r²SCAN gives a neutral Sb-on-Pt antisite in YbPtSb (F-43m) (24-atom cell, from the pure elements) (remark: doubtful) a defect formation energy of 2.23 eV.